Computed values

| Crystal | System | Method | Remark | Potential energy over the perfect crystal's (at the trajectory's highest frame) [eV] |
|---|---|---|---|---|
| indium gallium arsenide InGaAs$_2$ | Ga PKA, ZB with CuAu ordering, 4 As nearest neighbours, 144-atom cell, 0 K, PKA direction [0.33 -1 -0.5], 25° off the nearest-neighbour bond, straight-line miss distance 1.0 Å at the As atom 2.3 Å ahead, single run at 11.9 eV | HSE06 on r2SCAN geometries | not checked against measurements | 9.99 |